Relaxed structures from a DFT study of NiCl2 adsorbed on Al/Ni-terminated NiAl(110) precovered with 7.5 Cl per nm²

They can include metastable forms and reference structures, such as a clean host or a free molecule. Learned potentials proposed many of the starting structures, and made any amorphous part.

A slab (Al32Cl9Ni33), relaxed in rev-vdW-DF2 with the first 32 atoms held:
74
Lattice="9.9787 0 0 -3.3262 9.408 0 0 0 25" pbc="T T F"
Ni 0 0 6
Al 2.495 0 6
Ni 4.989 0 6
Al 7.484 0 6
Al -0.832 2.352 6
Ni 1.663 2.352 6
Al 4.158 2.352 6
Ni 6.652 2.352 6
Ni -1.663 4.704 6
Al 0.832 4.704 6
Ni 3.326 4.704 6
Al 5.821 4.704 6
Al -2.495 7.056 6
Ni 0 7.056 6
Al 2.495 7.056 6
Ni 4.989 7.056 6
Al 0.832 1.176 8.037
Ni 3.326 1.176 8.037
Al 5.821 1.176 8.037
Ni 8.316 1.176 8.037
Ni 0 3.528 8.037
Al 2.495 3.528 8.037
Ni 4.989 3.528 8.037
Al 7.484 3.528 8.037
Al -0.832 5.88 8.037
Ni 1.663 5.88 8.037
Al 4.158 5.88 8.037
Ni 6.653 5.88 8.037
Ni -1.663 8.232 8.037
Al 0.832 8.232 8.037
Ni 3.326 8.232 8.037
Al 5.821 8.232 8.037
Al 4.144 2.342 9.989
Al -0.828 2.359 9.968
Al 0.832 4.715 10.018
Al 5.835 4.721 9.979
Al 7.472 7.043 10.049
Al 2.488 7.066 10.032
Al -0.828 9.397 10.024
Al 4.157 9.401 9.996
Ni 1.645 2.331 10.123
Ni 6.649 2.33 10.08
Ni -1.653 4.737 10.139
Ni 3.332 4.708 10.083
Ni 4.99 7.058 10.149
Ni -0.001 0.002 10.155
Ni -0.003 7.061 10.211
Ni 1.652 9.4 10.186
Ni 8.324 1.199 11.841
Ni 4.948 3.575 11.822
Ni 3.38 1.179 11.9
Ni 0.002 3.517 11.866
Ni 1.608 5.911 11.92
Ni -1.601 8.171 11.919
Ni 3.31 8.3 11.911
Ni 6.575 5.841 11.989
Al 7.48 3.528 12.059
Al 0.89 1.142 12.233
Al 5.824 1.24 12.245
Al 2.486 3.566 12.157
Al 4.122 5.866 12.181
Al 5.841 8.235 12.229
Al -0.839 5.853 12.356
Al 0.847 8.25 12.395
Cl -0.646 2.189 13.752
Cl 2.64 2.066 13.938
Ni 6.081 3.827 13.926
Cl 2.627 5.422 13.944
Cl -2.439 8.751 13.946
Cl 4.279 8.456 13.951
Cl 5.952 5.901 14.253
Cl 5.98 1.794 14.492
Cl -0.78 5.441 14.497
Cl 0.906 8.403 14.558

A slab (Al32Cl9Ni33), relaxed in rev-vdW-DF2 with the first 32 atoms held:
74
Lattice="9.9787 0 0 -3.3262 9.408 0 0 0 25" pbc="T T F"
Ni 0 0 6
Al 2.495 0 6
Ni 4.989 0 6
Al 7.484 0 6
Al -0.832 2.352 6
Ni 1.663 2.352 6
Al 4.158 2.352 6
Ni 6.652 2.352 6
Ni -1.663 4.704 6
Al 0.832 4.704 6
Ni 3.326 4.704 6
Al 5.821 4.704 6
Al -2.495 7.056 6
Ni 0 7.056 6
Al 2.495 7.056 6
Ni 4.989 7.056 6
Al 0.832 1.176 8.037
Ni 3.326 1.176 8.037
Al 5.821 1.176 8.037
Ni 8.316 1.176 8.037
Ni 0 3.528 8.037
Al 2.495 3.528 8.037
Ni 4.989 3.528 8.037
Al 7.484 3.528 8.037
Al -0.832 5.88 8.037
Ni 1.663 5.88 8.037
Al 4.158 5.88 8.037
Ni 6.653 5.88 8.037
Ni -1.663 8.232 8.037
Al 0.832 8.232 8.037
Ni 3.326 8.232 8.037
Al 5.821 8.232 8.037
Al 2.491 0.016 10.019
Al 4.136 2.329 9.999
Al -0.83 2.359 10.01
Al 0.828 4.731 9.99
Al 5.821 4.694 9.974
Al 2.508 7.071 10.017
Al 7.474 7.055 10.044
Al 4.169 9.396 10.008
Ni 6.649 2.299 10.073
Ni 3.33 4.691 10.091
Ni 8.298 4.722 10.109
Ni 5.015 7.059 10.147
Ni 0.003 0.003 10.181
Ni 1.624 2.356 10.162
Ni 0.012 7.104 10.167
Ni 1.662 9.407 10.192
Ni 4.955 3.524 11.837
Ni 3.374 1.146 11.927
Ni 8.297 1.181 11.895
Ni 0.046 3.586 11.877
Ni 6.565 5.785 11.944
Ni 1.646 5.918 11.867
Ni -1.621 8.255 11.922
Ni 3.292 8.3 11.912
Al 7.496 3.481 12.075
Al -0.881 5.935 12.143
Al 2.518 3.512 12.191
Al 4.129 5.882 12.155
Al 0.814 1.229 12.31
Al 5.818 1.218 12.304
Al 5.866 8.193 12.288
Al 0.846 8.23 12.395
Cl 2.719 5.128 13.929
Cl 4.232 7.942 13.945
Cl 9.15 1.438 13.994
Cl 2.478 1.803 13.976
Ni 6.06 3.394 13.976
Cl -0.51 4.644 13.96
Cl -2.428 8.278 14.015
Cl 6.269 5.457 14.243
Cl 5.808 1.379 14.608
Cl 0.82 7.936 14.554

A slab (Al32Cl9Ni33), relaxed in rev-vdW-DF2 with the first 32 atoms held:
74
Lattice="9.9787 0 0 -3.3262 9.408 0 0 0 25" pbc="T T F"
Ni 0 0 6
Al 2.495 0 6
Ni 4.989 0 6
Al 7.484 0 6
Al -0.832 2.352 6
Ni 1.663 2.352 6
Al 4.158 2.352 6
Ni 6.652 2.352 6
Ni -1.663 4.704 6
Al 0.832 4.704 6
Ni 3.326 4.704 6
Al 5.821 4.704 6
Al -2.495 7.056 6
Ni 0 7.056 6
Al 2.495 7.056 6
Ni 4.989 7.056 6
Al 0.832 1.176 8.037
Ni 3.326 1.176 8.037
Al 5.821 1.176 8.037
Ni 8.316 1.176 8.037
Ni 0 3.528 8.037
Al 2.495 3.528 8.037
Ni 4.989 3.528 8.037
Al 7.484 3.528 8.037
Al -0.832 5.88 8.037
Ni 1.663 5.88 8.037
Al 4.158 5.88 8.037
Ni 6.653 5.88 8.037
Ni -1.663 8.232 8.037
Al 0.832 8.232 8.037
Ni 3.326 8.232 8.037
Al 5.821 8.232 8.037
Al 7.498 0.006 10.029
Al 4.172 2.347 9.994
Al 9.146 2.337 10.03
Al 0.825 4.708 9.989
Al 5.831 4.692 9.994
Al 2.489 7.061 9.989
Ni 0 0 10.052
Ni 6.664 2.344 10.144
Ni 1.696 2.36 10.118
Ni -1.644 4.705 10.133
Ni 3.307 4.717 10.125
Ni 4.993 7.022 10.118
Al -2.483 7.072 10.052
Al -0.843 9.392 10.052
Ni 1.668 9.39 10.133
Ni -0.033 7.079 10.179
Ni 3.307 1.238 11.895
Ni 5.016 3.51 11.868
Ni -0.037 3.578 11.881
Ni 1.713 5.845 11.854
Ni 6.587 5.878 11.895
Ni 3.267 8.251 11.881
Ni 8.402 1.115 12.004
Al 0.856 1.232 12.12
Ni -1.669 8.237 12.105
Al 5.776 8.19 12.12
Al 5.828 1.169 12.185
Al 2.506 3.544 12.245
Al 7.493 3.525 12.185
Al -0.836 5.877 12.232
Al 4.147 5.864 12.245
Al 0.832 8.237 12.23
Cl 4.284 0.586 13.949
Cl 7.244 1.936 13.925
Cl 0.947 6.384 13.942
Ni -3.184 9.307 13.858
Cl 0.942 3.108 13.961
Cl 4.201 4.088 13.998
Cl 7.528 5.176 13.95
Cl 4.033 7.484 13.961
Cl -1.501 8.12 14.375
Cl 9.264 0.504 15.718

A slab (Al32Cl9Ni33), relaxed in rev-vdW-DF2 with the first 32 atoms held:
74
Lattice="9.9787 0 0 -3.3262 9.408 0 0 0 25" pbc="T T F"
Ni 0 0 6
Al 2.495 0 6
Ni 4.989 0 6
Al 7.484 0 6
Al -0.832 2.352 6
Ni 1.663 2.352 6
Al 4.158 2.352 6
Ni 6.652 2.352 6
Ni -1.663 4.704 6
Al 0.832 4.704 6
Ni 3.326 4.704 6
Al 5.821 4.704 6
Al -2.495 7.056 6
Ni 0 7.056 6
Al 2.495 7.056 6
Ni 4.989 7.056 6
Al 0.832 1.176 8.037
Ni 3.326 1.176 8.037
Al 5.821 1.176 8.037
Ni 8.316 1.176 8.037
Ni 0 3.528 8.037
Al 2.495 3.528 8.037
Ni 4.989 3.528 8.037
Al 7.484 3.528 8.037
Al -0.832 5.88 8.037
Ni 1.663 5.88 8.037
Al 4.158 5.88 8.037
Ni 6.653 5.88 8.037
Ni -1.663 8.232 8.037
Al 0.832 8.232 8.037
Ni 3.326 8.232 8.037
Al 5.821 8.232 8.037
Al 2.483 0.003 10.033
Al 7.489 0.015 9.988
Al 4.147 2.348 10.017
Al -0.819 2.353 10.024
Al 0.84 4.721 10.05
Al 5.817 4.697 9.97
Al 2.483 7.037 9.978
Al -2.487 7.059 9.996
Ni 6.666 2.374 10.122
Ni 3.298 4.683 10.137
Ni 5.009 7.066 10.08
Ni 1.661 9.402 10.082
Ni 0.004 0.014 10.187
Ni 1.658 2.354 10.212
Ni -1.664 4.704 10.155
Ni -0.001 7.056 10.152
Ni 6.635 5.867 11.841
Ni 3.268 8.254 11.821
Ni 8.33 1.124 11.899
Ni 3.279 1.221 11.92
Ni 0.079 3.491 11.92
Ni 4.999 3.525 11.865
Ni -1.732 8.223 11.912
Ni 1.676 5.969 11.992
Al 4.157 5.881 12.058
Al 5.784 1.17 12.16
Al 7.536 3.484 12.233
Al -0.827 5.861 12.232
Al 5.761 8.208 12.245
Al 0.833 8.275 12.182
Al 0.821 1.156 12.393
Al 2.518 3.546 12.359
Cl 6.036 4.584 13.752
Cl 4.087 0.43 13.945
Cl 7.254 1.53 13.937
Cl -0.745 4.092 13.946
Ni 3.4 7.097 13.92
Cl -1.565 7.259 13.953
Cl 1.398 6.545 14.254
Cl 2.919 3.638 14.502
Cl 5.28 7.873 14.489
Cl 0.697 1.049 14.557

A slab (Al32Cl9Ni33), relaxed in rev-vdW-DF2 with the first 32 atoms held:
74
Lattice="9.9787 0 0 -3.3262 9.408 0 0 0 25" pbc="T T F"
Ni 0 0 6
Al 2.495 0 6
Ni 4.989 0 6
Al 7.484 0 6
Al -0.832 2.352 6
Ni 1.663 2.352 6
Al 4.158 2.352 6
Ni 6.652 2.352 6
Ni -1.663 4.704 6
Al 0.832 4.704 6
Ni 3.326 4.704 6
Al 5.821 4.704 6
Al -2.495 7.056 6
Ni 0 7.056 6
Al 2.495 7.056 6
Ni 4.989 7.056 6
Al 0.832 1.176 8.037
Ni 3.326 1.176 8.037
Al 5.821 1.176 8.037
Ni 8.316 1.176 8.037
Ni 0 3.528 8.037
Al 2.495 3.528 8.037
Ni 4.989 3.528 8.037
Al 7.484 3.528 8.037
Al -0.832 5.88 8.037
Ni 1.663 5.88 8.037
Al 4.158 5.88 8.037
Ni 6.653 5.88 8.037
Ni -1.663 8.232 8.037
Al 0.832 8.232 8.037
Ni 3.326 8.232 8.037
Al 5.821 8.232 8.037
Al 9.148 2.333 10.004
Al 4.167 2.356 9.998
Al 0.831 4.705 9.978
Al 5.824 4.704 9.972
Al 2.488 7.074 10
Al 7.476 7.056 9.996
Al -0.836 9.407 10.012
Al 7.482 0 10.064
Ni 1.652 2.343 10.135
Ni 6.67 2.338 10.136
Ni -1.658 4.693 10.128
Ni 3.327 4.723 10.105
Ni 4.975 7.068 10.135
Ni 4.986 0.018 10.171
Ni 0.004 7.057 10.157
Ni 6.649 9.389 10.17
Ni 3.412 1.144 11.889
Ni 8.282 1.25 11.949
Ni 0.026 3.516 11.853
Ni 5.044 3.543 11.86
Ni 1.669 5.863 11.856
Ni 6.632 5.86 11.858
Ni 3.35 8.154 11.937
Ni -1.769 8.27 11.898
Al 2.565 3.506 12.135
Al 0.859 1.174 12.24
Al 4.175 5.836 12.214
Al -0.889 5.911 12.182
Al 0.775 8.249 12.229
Al 5.851 1.194 12.338
Al 7.463 3.567 12.252
Al 5.775 8.207 12.334
Cl 0.637 4.805 13.729
Cl 2.548 1.847 13.922
Ni 5.698 4.764 13.912
Cl 2.261 7.869 13.928
Cl 9.327 1.44 13.971
Cl -0.972 7.652 13.954
Cl 3.66 4.953 14.425
Cl 5.817 1.574 14.497
Cl 7.699 4.333 14.465
Cl 5.725 7.68 14.482

A slab (Al32Cl9Ni33, net moment 1.4 μB), relaxed in rev-vdW-DF2 with the first 32 atoms held:
74
Lattice="9.9787 0 0 -3.3262 9.408 0 0 0 25" pbc="T T F"
Ni 0 0 6
Al 2.495 0 6
Ni 4.989 0 6
Al 7.484 0 6
Al -0.832 2.352 6
Ni 1.663 2.352 6
Al 4.158 2.352 6
Ni 6.652 2.352 6
Ni -1.663 4.704 6
Al 0.832 4.704 6
Ni 3.326 4.704 6
Al 5.821 4.704 6
Al -2.495 7.056 6
Ni 0 7.056 6
Al 2.495 7.056 6
Ni 4.989 7.056 6
Al 0.832 1.176 8.037
Ni 3.326 1.176 8.037
Al 5.821 1.176 8.037
Ni 8.316 1.176 8.037
Ni 0 3.528 8.037
Al 2.495 3.528 8.037
Ni 4.989 3.528 8.037
Al 7.484 3.528 8.037
Al -0.832 5.88 8.037
Ni 1.663 5.88 8.037
Al 4.158 5.88 8.037
Ni 6.653 5.88 8.037
Ni -1.663 8.232 8.037
Al 0.832 8.232 8.037
Ni 3.326 8.232 8.037
Al 5.821 8.232 8.037
Al 7.496 0.006 10.006
Al -0.83 2.356 10.001
Al 4.162 2.352 10.013
Al 0.822 4.693 10.006
Al 5.824 4.715 10.023
Al 2.49 7.052 10.015
Al 7.48 7.05 10.036
Al -0.827 9.396 10.012
Ni 5 0.016 10.118
Ni 1.654 2.354 10.123
Ni 6.669 2.357 10.127
Ni 3.323 4.689 10.127
Ni 8.294 4.717 10.145
Ni -0.004 7.027 10.117
Ni 4.981 7.063 10.108
Ni -3.298 9.403 10.121
Ni 3.364 1.134 11.896
Ni 8.295 1.217 11.894
Ni 0.027 3.49 11.904
Ni 4.953 3.567 11.905
Ni 1.577 5.891 11.906
Ni -1.655 8.238 11.95
Ni 3.403 8.202 11.902
Ni 6.633 5.883 11.987
Al 0.865 8.234 12.13
Al 5.834 8.24 12.15
Al 0.837 1.173 12.187
Al 5.834 1.171 12.193
Al 2.487 3.522 12.197
Al 7.476 3.529 12.206
Al -0.851 5.881 12.225
Al 4.131 5.879 12.161
Cl 9.146 0.416 13.985
Cl 2.42 1.813 13.984
Cl 5.838 2.79 13.986
Cl -0.879 4.14 14
Cl 2.601 5.307 13.971
Cl 2.368 8.741 13.963
Cl -1.028 7.658 14.161
Cl 6.059 6.164 14.258
Ni 7.221 7.508 15.581
Cl -2.748 8.417 17.435
